- Co2TiZrSb2 [Pm, no. 6]: r2SCAN Bader volume averaged over Zr sites 14.3 Å^3, Bader volume averaged over Ti sites 11.1 Å^3, Bader volume averaged over Co sites 15.6 Å^3, Bader volume averaged over Sb sites 24.8 Å^3